Calculated properties

HSE06 run on lithium copper fluoride LiCuF4 (space group Cmmm) finished: magnetization M = 0.00 Bohr magnetons per atom
r2SCAN run on lithium magnesium germanide Li2MgGe (space group Fm-3m) finished: magnetization M = 0.00 Bohr magnetons per atom
r2SCAN run on intermetallic MgRh2Al (space group P4/mmm) finished: magnetization M = 0.00 Bohr magnetons per atom
r²SCAN+rVV10 run on cesium molybdenum telluride CsMo3Te3 (space group P6_3/m) finished: magnetization M = 0.00 Bohr magnetons per atom
r2SCAN run on lithium zinc phosphide (space group P4/nmm) finished: magnetization M = 0.00 Bohr magnetons per atom
PBEsol run on intermetallic LiZnGa (space group P3m1) finished: magnetization M = 0.00 Bohr magnetons per atom
PBEsol run on cesium zinc nickel sulfide Cs2ZnNi3S4 (space group C222) (remark: the magnetic order is undecided) finished: magnetization M = 0.00 Bohr magnetons per atom
r2SCAN run on gallium hafnium nitride Ga2Hf5N3 (space group R-3m) finished: magnetization M = 0.00 Bohr magnetons per atom
r²SCAN+rVV10 run on cadmium arsenide CdAs (space group Pbca) finished: magnetization M = 0.00 Bohr magnetons per atom
r2SCAN run on intermetallic LuZrTc4 (space group F-43m) finished: magnetization M = 0.00 Bohr magnetons per atom
r2SCAN run on Li2YSn (space group Fm-3m) finished: magnetization M = 0.00 Bohr magnetons per atom
optB86b-vdW run on CrVO4-type indium(III) phosphate finished: magnetization M = 0.00 Bohr magnetons per atom
r2SCAN run on rhodium ditelluride (space group Pnnm) finished: magnetization M = 0.00 Bohr magnetons per atom
r2SCAN run on NaBrCl2 (space group R-3m) finished: magnetization M = 0.00 Bohr magnetons per atom
PBEsol run on Ra3Ba (space group Pm-3m) finished: magnetization M = 0.00 Bohr magnetons per atom
r²SCAN+rVV10 run on copper indium bromide CuInBr4 (space group P-42c) finished: magnetization M = 0.00 Bohr magnetons per atom